With r²SCAN, we obtain for a S–F defect pair (S_O–F_i) in low quartz (silicon(IV) oxide) (charge +1, C1 symmetry, atom: the defect's F, with 1 S, 7 O and 4 Si as neighbours) a single-atom spring constant k_max along the stiffest direction with all other atoms clamped of 29.9 eV/Å², an intermediate principal value of the onsite force-constant tensor Φ_ii (all other atoms clamped) of 6.73 eV/Å² and an on-site IFC (softest axis, other atoms fixed) of 4.58 eV/Å². With r²SCAN, we obtain for a B–B defect pair (B_C–B_Si) in 4H-carborundum [P63mc] (4H polytype, charge -1, Cs symmetry, atom: the defect's B nearest to Si, with 3 Si and 1 B as neighbours) a single-atom spring constant k_max along the stiffest direction with all other atoms clamped of 24.6 eV/Å², an intermediate principal value of the onsite force-constant tensor Φ_ii (all other atoms clamped) of 24.0 eV/Å² and an on-site IFC (softest axis, other atoms fixed) of 11.7 eV/Å². With r²SCAN, we obtain for a S–H defect pair (S_N–H_i) in boron nitride [F-43m] (charge 0, C3v symmetry, atom: the defect's H, with 1 B as neighbours) a single-atom spring constant k_max along the stiffest direction with all other atoms clamped of 30.3 eV/Å², an intermediate principal value of the onsite force-constant tensor Φ_ii (all other atoms clamped) of 12.9 eV/Å², an on-site IFC (softest axis, other atoms fixed) of 12.8 eV/Å² and a harmonic zero-point energy difference (H minus D) of 117 meV. Calculations on F on O's site next to N on O's site in cubic Sc2O3 [Ia-3] (charge 0, C1 symmetry, atom: the defect's F, with 4 Sc as neighbours) with r²SCAN yield a single-atom spring constant k_max along the stiffest direction with all other atoms clamped of 11.0 eV/Å², an intermediate principal value of the onsite force-constant tensor Φ_ii (all other atoms clamped) of 5.76 eV/Å² and an on-site IFC (softest axis, other atoms fixed) of 4.02 eV/Å². With r²SCAN, we obtain for an Al–N defect pair (Al_Ga–N_i) in wurtzite gallium mononitride (charge 0, C1 symmetry, atom: the defect's Al, with 5 N as neighbours) a single-atom spring constant k_max along the stiffest direction with all other atoms clamped of 25.9 eV/Å², an intermediate principal value of the onsite force-constant tensor Φ_ii (all other atoms clamped) of 22.5 eV/Å² and an on-site IFC (softest axis, other atoms fixed) of 15.3 eV/Å². Calculations on a Ca–S defect pair (Ca_Hf–S_O) in monoclinic hafnium(IV) oxide [P21/c] (charge +4, at a 3-fold site of O, C1 symmetry, atom: the defect's S, with 3 O, 3 Hf and 1 Ca as neighbours) with r²SCAN (remark: the structure may be metastable in r2SCAN) yield a single-atom spring constant k_max along the stiffest direction with all other atoms clamped of 49.3 eV/Å², an intermediate principal value of the onsite force-constant tensor Φ_ii (all other atoms clamped) of 39.6 eV/Å² and an on-site IFC (softest axis, other atoms fixed) of 34.9 eV/Å². With r²SCAN, we obtain for a Ga–O defect pair (Ga_Ge–O_i) in germanium-I (at the measured lattice, charge -1, C1 but nearly Cs symmetry, atom: the defect's O, with 2 Ge as neighbours) a single-atom spring constant k_max along the stiffest direction with all other atoms clamped of 36.7 eV/Å², an intermediate principal value of the onsite force-constant tensor Φ_ii (all other atoms clamped) of 8.08 eV/Å² and an on-site IFC (softest axis, other atoms fixed) of 0.79 eV/Å². With r²SCAN, we obtain for a C–C defect pair (C_S–C_S) in 2H-moly disulfide (2H polytype, at the measured lattice, charge 0, D3h symmetry, atom: one of the defect's two C, with 1 C and 3 Mo as neighbours) a single-atom spring constant k_max along the stiffest direction with all other atoms clamped of 18.6 eV/Å², an intermediate principal value of the onsite force-constant tensor Φ_ii (all other atoms clamped) of 18.3 eV/Å² and an on-site IFC (softest axis, other atoms fixed) of 15.9 eV/Å². With r²SCAN, we obtain for a N–Si defect pair (N_As–Si_As) in zinc blende gallium monoarsenide [F-43m] (charge -1, Cs symmetry, atom: the defect's N, with 4 Ga as neighbours) a single-atom spring constant k_max along the stiffest direction with all other atoms clamped of 10.6 eV/Å², an intermediate principal value of the onsite force-constant tensor Φ_ii (all other atoms clamped) of 9.90 eV/Å² and an on-site IFC (softest axis, other atoms fixed) of 8.86 eV/Å². With r²SCAN, we obtain for Be on the Al site (Be_Al) in corundum (aluminum(III) oxide) (charge 0, C1 but nearly C3 symmetry, atom: the defect's Be, with 3 O as neighbours) (remark: a nearby empty level may soften the modes too much) a single-atom spring constant k_max along the stiffest direction with all other atoms clamped of 19.4 eV/Å², an intermediate principal value of the onsite force-constant tensor Φ_ii (all other atoms clamped) of 17.7 eV/Å² and an on-site IFC (softest axis, other atoms fixed) of 4.81 eV/Å². With r²SCAN, we obtain for a Ga–Si defect pair (Ga_Hf–Si_Hf) in hafnium zirconate [Pc] (polar orthorhombic phase, Hf and Zr in alternate (001) planes, charge -1, C1 symmetry, atom: the defect's Si, with 4 O as neighbours) a single-atom spring constant k_max along the stiffest direction with all other atoms clamped of 43.4 eV/Å², an intermediate principal value of the onsite force-constant tensor Φ_ii (all other atoms clamped) of 40.1 eV/Å² and an on-site IFC (softest axis, other atoms fixed) of 30.3 eV/Å². Calculations on a P self-interstitial (P_i) in zinc blende gallium monophosphide (charge -1, C2 symmetry, atom: the defect's P, with 1 P and 2 Ga as neighbours) with r²SCAN yield a single-atom spring constant k_max along the stiffest direction with all other atoms clamped of 20.3 eV/Å², an intermediate principal value of the onsite force-constant tensor Φ_ii (all other atoms clamped) of 13.4 eV/Å² and an on-site IFC (softest axis, other atoms fixed) of 6.49 eV/Å². With r²SCAN, we obtain for a Be–H defect pair (Be_Ga–H_i) in CuAu-type InGaAs2 (In and Ga in alternate (001) planes (the real alloy is mostly random), charge 0, Cs symmetry, atom: the defect's H, with 1 As and 1 Be as neighbours) (remark: the cell may be too small) a single-atom spring constant k_max along the stiffest direction with all other atoms clamped of 15.2 eV/Å², an intermediate principal value of the onsite force-constant tensor Φ_ii (all other atoms clamped) of 0.89 eV/Å², an on-site IFC (softest axis, other atoms fixed) of 0.63 eV/Å² and a harmonic zero-point energy difference (H minus D) of 53 meV. With r²SCAN, we obtain for Al on Ga's site next to interstitial O in β-Ga2O3 [C2/m] (charge 0, at a 6-fold site of Ga and a 3-fold site of O, C1 symmetry, atom: the defect's O, with 1 O and 1 Ga as neighbours) a single-atom spring constant k_max along the stiffest direction with all other atoms clamped of 33.3 eV/Å², an intermediate principal value of the onsite force-constant tensor Φ_ii (all other atoms clamped) of 11.9 eV/Å² and an on-site IFC (softest axis, other atoms fixed) of 3.33 eV/Å². Calculations on an O–H defect pair (O_Se–H_i) in 2H-tungsten(IV) selenide [P63/mmc] (2H polytype, at the measured lattice, charge 0, C3v symmetry, atom: the defect's O, with 1 H and 3 W as neighbours) with r²SCAN (remark: a nearby empty level may soften the modes too much) yield a single-atom spring constant k_max along the stiffest direction with all other atoms clamped of 49.1 eV/Å², an intermediate principal value of the onsite force-constant tensor Φ_ii (all other atoms clamped) of 11.7 eV/Å² and an on-site IFC (softest axis, other atoms fixed) of 11.5 eV/Å². Calculations on an In–Li defect pair (In_Si–Li_i) in c-elemental silicon (charge 0, C3v symmetry, atom: the defect's Li, with 9 Si and 1 In as neighbours) with r²SCAN yield a single-atom spring constant k_max along the stiffest direction with all other atoms clamped of 4.52 eV/Å², an intermediate principal value of the onsite force-constant tensor Φ_ii (all other atoms clamped) of 3.55 eV/Å² and an on-site IFC (softest axis, other atoms fixed) of 3.50 eV/Å².